Simulation summary

* α-Al2O3 (space group R-3c), C on O's site, net spin 1 μB at charge -1 and 0 μB at charge -2, in a metastable form at charge -1: DD-r2SCAN ΔQ (-1/-2) 1.61 amu^½ Å, largest atom displacement on changing charge state, -1/-2 0.13 angstrom
* amorphous HfO2 with 6.7 OH groups/nm², surface O atom (bonded to 3 Hf; 3.7 Å below the adsorbate-free surface's top heavy atom) beside intact adsorbed HCHO, adsorbed at an areal density of 0.84/nm²: r2SCAN on r2SCAN+rVV10 geometries (remark: one small patch, and a learned potential made the glass; at best metastable, as a reacted form is lower; a bond of the surface opens) Bader atomic charge q(O) in the electronic ground state -1.30 e, Bader charge of O with the core hole (hole charge included) -0.79 e
* Pd2Al3 (space group No. 164), N at a vacancy of Pd near Pd on Al's site, replacing one 1a Al atom: LAK + defect scattering theory (remark: not checked against measurements; probably only metastable against splitting into two defects) average residual resistivity per at.% over crystal directions, dilute limit 42.7 μΩ cm per at.%
* amorphous InGaZnO4 (a-InGaZnO4), O atom (neighbours Ga at 1.84 Å (which has 4 O), Zn at 1.93 Å (4 O), Zn at 2.04 Å (4 O); 2.97 Å from the defect) at an O vacancy holding one H (charge -1; as H on metal; the missing O was bonded to 1 Ga and 3 Zn; nearest metals Zn at 1.6 Å, Zn at 1.8 Å, Ga at 1.9 Å, Zn at 2.0 Å and In at 3.4 Å): r2SCAN ΔSCF (remark: not checked against measurements; a learned potential made the glass; metals trap two of the electrons, and in HSE06 such forms are almost never as stable as charge +1; without the cell's charged background, about 0.2 eV higher per unit of positive charge) core-electron binding energy shift ΔCEBE of O 1s from the O mean in the defect-free film -0.30 eV
* h-BN, B-site Al paired with N-site C, at the measured lattice, charge +1, atom: B with 2 N at 1.42 to 1.45 Å and 1 C at 1.50 Å, 1.5 Å from the defect: r2SCAN ΔSCF (remark: such values missed their lab check, which had only other elements) B 1s core-level shift relative to the perfect crystal 0.14 eV, initial-state contribution to the B 1s core-level shift relative to the perfect crystal 0.52 eV, final-state relaxation contribution to the B 1s BE shift from the perfect-lattice value -0.38 eV
* amorphous ternary oxide containing indium and zinc in a mole ratio of 1 to 2, In atom (bonded to 6 O; 3.60 Å from the defect) at an O vacancy holding one H (charge -1; as H on metal; the missing O was bonded to 4 Zn; nearest metals Zn at 1.6 Å, Zn at 1.6 Å, Zn at 1.8 Å, Zn at 2.1 Å and Zn at 3.3 Å): DFT (r2SCAN) (remark: not checked against measurements; a learned potential made the glass; it may ionize in a larger cell; metals trap two of the electrons, and in HSE06 such forms are almost never as stable as charge +1; without the cell's charged background, about 0.2 eV higher per unit of positive charge; with the core hole its sign may differ) ΔE_B(In 1s, initial state) with respect to the pristine-film In average 0.09 eV, initial-state In 1s core-level shift (CLS) from the same atom's binding energy in the pristine structure 0.04 eV
* alpha-TeO2 (space group No. 92), interstitial Au atom: DFT (r2SCAN) (remark: this charge state isn't settled) shortest Au–O bond length, q = -3 2.45 angstrom
* gas-phase reaction PtF6 + CH3SH → Pt(CH3S)F5 + HF: ωB97X-D3(BJ) S(TS) − S(reactants) at 298 K and 1 bar, triplet path, step 2 of 2, reactants at infinite separation -123.9 J/(mol K), zero-point vibrational energy contribution to the TS enthalpy for step 2 of 2 relative to the separated reactants, triplet path 0.0 kJ mol⁻¹
* reactant complex of the gas-phase ligand exchange TaH3Cp2 + AlCl3 → TaH3CpCl + AlCpCl2, total electron spin 0: r2SCAN-D4//ωB97X-D3(BJ) (remark: not checked against measurements) ΔH(298 K) relative to separated reactants -125.6 kJ mol⁻¹
* oxygen interstitial close to the amorphous SiO2/amorphous InGaZnO4 interface, depth of 1.8 Å in amorphous SiO2 from interface 1, 2 Si neighbor(s) in charge state +2, 2 Si neighbor(s) in charge state -2: hybrid DFT (HSE06) (remark: one site in one model; a metastable level; this method missed its lab check) trap energy E_T − E_V for the 0/-1 transition, with respect to the a-InGaZnO4 valence band 2.25 eV, trap depth below the conduction band of amorphous InGaZnO4, 0/-1 transition 0.37 eV, trap energy E_T − E_V for the 0/-1 transition, with respect to the a-SiO2 valence band 2.76 eV, trap depth below the conduction band of amorphous SiO2, 0/-1 transition 4.72 eV, trap energy E_T − E_V for the -1/-2 transition, with respect to the a-InGaZnO4 valence band 2.19 eV, trap depth below the conduction band of amorphous InGaZnO4, -1/-2 transition 0.44 eV
* reaction H2* → 2 H* on Al-terminated D023-ZrAl3(110): optB88-vdW//rev-vdW-DF2 (remark: the same calculation in rev-vdW-DF2 missed its lab check; DFT didn't follow the whole path) energy barrier for the surface reaction from the adsorbed initial state 0.59 eV, energy of the activated complex relative to the reactant in the gas phase 0.52 eV
* adsorbed Al(acac)(CH3)2 on copper (111), acac: acetylacetonate: rev-vdW-DF2 longest Al–C bond in the adsorbed species 1.98 angstrom, longest C-C bond length in the adsorbate 1.50 angstrom, adsorbate Al–O bond length 1.84 angstrom, adsorbate C–O bond length 1.29 angstrom
* gaseous AlBr3(NHMe2), name: tribromo(dimethylamine)aluminium: binary-encounter-Bethe (BEB) theory on G0W0 levels//ωB97X-D3(BJ) (remark: this method missed its lab check) peak electron-impact total ionization cross section (TICS) 24.0 Å²
* w-ZnS:Mg with Mg at 16.7% of cation sites, 0 GPa, Zn40Mg8S48 quasirandom supercell, single configuration, one polar domain: DFT (LDA) (remark: not checked against measurements) piezoelectric coefficient d33 3.4 pm/V, piezoelectric coefficient d31 -1.9 pm/V, piezoelectric coefficient d15 -5.1 pm/V, substrate-clamped piezoelectric response d33,f along c 2.01 pm/V
* the gas-phase dissociative ionization e⁻ + Nb(CF3)Cl4 → NbCl4⁺ + CF3 + 2 e⁻: PBE0-D3(BJ)//ωB97X-D3(BJ) (remark: not checked against measurements) thermochemical threshold E_th(0 K) 9.11 eV
* HfB2 (space group No. 191), Hf-site Ag: RPBE on r2SCAN geometries (remark: not checked against measurements; may not be converged with the cell's size) solution energy of Ag relative to bulk Ag and bulk Hf 5.71 eV
* perovskite CaTiO3 with 1 Ce for Ti in 8 formula units, stress-free, space group P1, pseudocubic axes a ≤ b ≤ c: PBEsol on r2SCAN+rVV10 geometries (remark: not checked against measurements) mean Born dynamical charge of cerium in the a direction 5.78 e, average Born effective charge of Ce along the b axis 5.81 e, mean cerium Born dynamical charge along c 5.95 e, mean Born dynamical charge of oxygen in the a direction -2.90 e, average Born effective charge of O along the b axis -2.88 e, mean oxygen Born dynamical charge along c -2.86 e
* a single S adatom on W(211): RPBE (remark: the same calculation in r2SCAN+rVV10 missed its lab check on barriers) minimum activation energy for surface diffusion by hopping 0.427 eV, activation energy for adatom hopping in the second easiest direction 0.519 eV
* amorphous indium gallium zinc oxide with an atomic ratio of In:Ga:Zn = 10:1:1, O atom (neighbours In at 2.05 Å (which has 6 O), In at 2.10 Å (5 O), In at 2.10 Å (5 O); 2.07 Å from the defect) at an O vacancy (charge +2; the missing O was bonded to 3 In; nearest metals In at 1.8 Å, In at 2.4 Å, In at 2.5 Å, In at 3.2 Å and In at 3.3 Å): HSE06 ΔSCF on r2SCAN geometries (remark: not checked against measurements; a learned potential made the glass; without the cell's charged background, about 0.2 eV higher per unit of positive charge) core-electron binding energy shift ΔCEBE of O 1s from the O mean in the defect-free film 0.49 eV
* Ge, substitutional Pt, at the measured lattice, charge -1, spin 1/2, about Cs symmetry, nucleus: Ge with 4 Ge at 2.45 Å, 6.2 Å from the atom with the most spin, mean of 2 alike: DD-PBE0 on HSE06 geometries (remark: sensitive to the k-mesh; rough, as it's sensitive to the k-mesh; the isotropic part lacks core polarization) ⁷³Ge Fermi contact hyperfine interaction -12.0 MHz, anisotropic ⁷³Ge hyperfine coupling constant b (A∥ = a + 2b) -2.03 MHz
* Ga- and V-codoped o-ZrO2 (Pca2₁), Ga at 9.38% and V at 9.38% of the cation sublattice, 0 GPa, Zr26Ga3V3O64 quasirandom supercell, single configuration: DFT-PBEsol (remark: not checked against measurements; the polar phase is strongly distorted) a lattice parameter 5.285 angstrom, unit-cell edge b 5.004 angstrom, unit-cell dimension along the c axis 5.042 angstrom
* gaseous ZrCl3(NC4H8), name: trichloro(pyrrolidino)zirconium: G0W0@ωB97X-D3(BJ)//ωB97X-D3(BJ) (remark: not checked against measurements) IE of occupied level 1, numbered from the top with degenerate levels merged 9.4 eV, IE of occupied level 2, numbered from the top with degenerate levels merged 11.5 eV, IE of occupied level 3, numbered from the top with degenerate levels merged 11.6 eV, IE of occupied level 4, numbered from the top with degenerate levels merged 11.8 eV, IE of occupied level 5, numbered from the top with degenerate levels merged 11.9 eV, IE of occupied level 6, numbered from the top with degenerate levels merged 12.3 eV
* bare monoclinic ZrO2(001), etch step CH2F2(g) → CH2F (on 1 O and 1 Zr) + F (on 2 Zr), with the surface's Zr-O parted (CH2F2 breaking its C-F bond), 1.07 nm² cell: ωB97M-V//r2SCAN+rVV10 (remark: not checked against measurements; the surface is metastable, as it has a lower form) reactant adsorption energy before reaction (negative means binding) -0.79 eV, ΔE_rxn (separated reactants → product) -3.48 eV
* third transition state in the aqueous cleavage of the Si-O bond of SiF3-OHf(OH)3 (a cluster model of a silicate of Hf) by acid hydrolysis with H3O⁺, 3 further explicit waters, etchant at 1 mol/L, associative path; at this point: Si-O breaks: B3LYP-D4/C-PCM Si–O(leaving group) distance 2.543 angstrom, magnitude of the imaginary vibrational frequency 82 1/cm
* clean nickel (111) surface, ordered monolayer of the alcohol C8H18O (R-OH → RO* + ½ H2, R = octyl), molecules packed at 4.81 per nm², 1 to a cell: rev-vdW-DF2 (remark: this kind of calculation missed its lab check) monolayer thickness (top atom of the uncoated surface to top atom of the molecules, excluding H) 10.1 angstrom
* CH3CH2OH* decomposition to CH2CH2OH* and H* on the (0001) face of ruthenium carrying 2.5 acetylacetonate groups per square nanometer, 1.59 nm² cell, acac: acetylacetonate: harmonic transition-state theory on optB88-vdW//rev-vdW-DF2 (remark: the same calculation in rev-vdW-DF2 missed its lab check on clean surfaces' barriers; any barrier to entering the layer is left out) log₁₀ of the reaction probability per gas-surface collision at 300 °C, without blocking by the layer -2.9
* (010)-oriented β-Ga2O3 with a hydroxylated surface, 5.8 terminal and 5.8 bridge-bonded OH per nm², reaction O-H* + ZnCl2 → O-ZnCl* + HCl (first ligand exchange), 1.37 nm² slab cell: r2SCAN+rVV10 (remark: this method missed its lab check on barriers; a higher saddle may lie on the way; a lower path may exist; the saddle covers only a later part of the step) activation energy with respect to the adsorbed reactant 1.29 eV
* alpha-SnO (space group No. 129), Sn-site Y paired with a Sn-site vacancy, charge -1, atom: O with 2 Sn at 2.12 to 2.25 Å, 1 Y at 2.18 Å and 1 O at 2.62 Å, part of the defect: HSE06 ΔSCF on r2SCAN geometries (remark: such values missed their lab check) O 1s core-level shift relative to the perfect crystal -0.82 eV
* HfZrO4 (space group No. 7), O-site S, polar orthorhombic phase, Hf and Zr in alternate (001) planes, charge +1, spin 1/2, on the O site with 2 Hf and 1 Zr at a mean 2.11 Å, about C1 symmetry, nucleus: Zr with 6 O at 2.03 to 2.35 Å and 1 S at 2.50 Å, 2.5 Å from the atom with the most spin: hybrid DFT (HSE06) (remark: this charge is never the stable one) ⁹¹Zr quadrupole coupling constant C_Q -37.4 MHz, asymmetry parameter η 0.19, spin-up minus spin-down electron count in the atom's Voronoi cell -0.007 electrons, local s-channel spin population (PAW-sphere projection) -0.002 electrons, d-projected spin magnetization within the atom's PAW sphere -0.006 electrons
* AlN, Al-site Zr paired with a N-site vacancy, charge 0, spin 1, about Cs symmetry, nucleus: Al with 4 N at 1.87 to 1.90 Å, 5.31 Å from the atom with the most spin, mean of 2 alike: PBEsol on HSE06 geometries (remark: rough, as it's sensitive to the k-mesh; the isotropic part lacks core polarization) ²⁷Al Fermi contact coupling A_iso 6.46 MHz, ²⁷Al anisotropic hyperfine constant b (A∥ = a + 2b) 0.91 MHz
* one Re atom on a free-standing trigonal-prismatic (1H) WS2 monolayer with two adjacent S top-bottom pairs missing: rev-vdW-DF2 on r2SCAN+rVV10 geometries (remark: not checked against measurements; a trap on the path costs more to leave; leaving the opening costs more) penetration barrier through the sheet from the landing site 1.67 eV
* gas-phase reaction SiHCl2F + HF → SiHClF2 + HCl: CCSD(T)//ωB97X-D3(BJ) (remark: the same calculation in ωB97M-V missed its lab check on activation energies) H(TS) − H(separated reactants) at 298 K on the singlet (S = 0) surface 110.5 kJ mol⁻¹